LDA gives BaPtZnIn (R3m) (+0.75% strain applied along the [0001] axis) an average DOS within approximately ±0.2 eV of the Fermi level of 0.494 states/eV per atom, an average Fermi velocity of 4.815 10⁵ m/s, a strain energy of 0.124 meV per atom and a tension-positive uniaxial stress of 0.393 GPa. LDA predicts that IrPdCuAl (F-43m) has an average DOS within approximately ±0.2 eV of the Fermi level of 0.368 states/eV per atom and an average Fermi velocity of 5.546 10⁵ m/s. r²SCAN gives TaV2Si6 (C222) an average DOS within approximately ±0.2 eV of the Fermi level of 0.450 states/eV per atom. N12 gives ScNi4Ga (F-43m) an average DOS within approximately ±0.2 eV of the Fermi level of 0.695 states/eV per atom. r2SCAN+D3(BJ)+SOC gives HfTiSe2Te2 (P-3m1) an average DOS within approximately ±0.2 eV of the Fermi level of 0.418 states/eV per atom. PBEsol+SOC gives SnZrS3Se (Cm) an average DOS within approximately ±0.2 eV of the Fermi level of 0.154 states/eV per atom. r²SCAN predicts that Sr2MgAlIn2 (Cm) (+1.5% strain applied along the [010] axis) has an average DOS within approximately ±0.2 eV of the Fermi level of 0.384 states/eV per atom, a strain energy of 1.445 meV per atom and a tension-positive uniaxial stress of 1.004 GPa. SOGGA gives NbW3 (P4/mmm) an average DOS within approximately ±0.2 eV of the Fermi level of 0.393 states/eV per atom, an average Fermi velocity of 7.871 10⁵ m/s, a polycrystalline shear modulus in the Voigt-Reuss-Hill approximation of 132.7 GPa, a Hill-averaged Young's modulus of 345.7 GPa, an elastic stiffness coefficient c11 of 495.2 GPa and an elastic stiffness coefficient c12 of 192.2 GPa. r²SCAN gives Zr3TaC4 (Cmmm) an average DOS within approximately ±0.2 eV of the Fermi level of 0.195 states/eV per atom. LDA gives ordered MoGe0.5Si1.5 (Pmm2) (constrained to the Ti2GeSi3 lattice) an average DOS within approximately ±0.2 eV of the Fermi level of 0.341 states/eV per atom. r²SCAN gives Sc2NiZn (Fm-3m) an average DOS within approximately ±0.2 eV of the Fermi level of 0.629 states/eV per atom, an average Fermi velocity of 4.659 10⁵ m/s, a Drude plasma energy ħω_p averaged over directions of 4.716 eV and a ρ_0λ averaged over transport directions of 11.18 10⁻¹⁶ Ω m². HSE gives YCuSn (P63mc) (constrained to the YAuSn lattice) an average DOS within approximately ±0.2 eV of the Fermi level of 0.111 states/eV per atom. BLYP predicts that ZrPt2Zn (P4/mmm) has an average DOS within approximately ±0.2 eV of the Fermi level of 0.905 states/eV per atom and an average Fermi velocity of 3.194 10⁵ m/s. optB86b-vdW gives ordered Sn0.4Ge0.2Si0.4 (R-3m) an average DOS within approximately ±0.2 eV of the Fermi level of 0.113 states/eV per atom. r²SCAN gives SnPbGe3Si3 (Pm) (+2% biaxial strain in the (001) plane, other dimensions held) an average DOS within approximately ±0.2 eV of the Fermi level of 0.039 states/eV per atom, a strain energy of 9.494 meV per atom and a mean in-plane stress σ_∥ (positive = tensile) of 2.902 GPa. WC gives LiAg (Fd-3m) an average DOS within approximately ±0.2 eV of the Fermi level of 0.334 states/eV per atom. SCAN gives Zr2CuAl (I4/mmm) an average DOS within approximately ±0.2 eV of the Fermi level of 0.650 states/eV per atom and an average Fermi velocity of 3.680 10⁵ m/s. GGA-PBEsol gives Ca2N2F (C2/c) (+1% biaxial strain in the (001) plane) an average DOS within approximately ±0.2 eV of the Fermi level of 0.275 states/eV per atom, a strain energy of 1.130 meV per atom and a mean in-plane stress σ_∥ (positive = tensile) of 1.214 GPa. HSE predicts that Sc2GaAl (Pmma) has an average DOS within approximately ±0.2 eV of the Fermi level of 0.342 states/eV per atom. r²SCAN gives LaIr2Al2 (I4/mmm) (constrained to the LaIr2Ga2 lattice) an average DOS within approximately ±0.2 eV of the Fermi level of 0.486 states/eV per atom, a Drude plasma energy ħω_p averaged over directions of 4.571 eV, a free-carrier plasma energy in the ab plane of 3.667 eV, a c-axis unscreened plasma energy of 5.982 eV, a ρ_0λ averaged over transport directions of 14.26 10⁻¹⁶ Ω m² and an in-plane ρ_0 × λ (⊥ c) of 21.57 10⁻¹⁶ Ω m². HSE gives Cd4SnS5 (I4/mmm) (constrained to the Pb4SnS5 lattice) an average DOS within approximately ±0.2 eV of the Fermi level of 0.048 states/eV per atom. HSE predicts that Hf4GaC2Se (P-6m2) has an average DOS within approximately ±0.2 eV of the Fermi level of 0.156 states/eV per atom. MS-PBEl gives YScZr (I4mm) an average DOS within approximately ±0.2 eV of the Fermi level of 1.615 states/eV per atom and an average Fermi velocity of 2.214 10⁵ m/s. LDA predicts that orthorhombic chromium monoboride has an average DOS within approximately ±0.2 eV of the Fermi level of 0.678 states/eV per atom and an average Fermi velocity of 3.368 10⁵ m/s.